[vdW-DF-cx] FeZnO2 in P-6m2, hexagonal (remark: not the ground state): bulk modulus = 162 GPa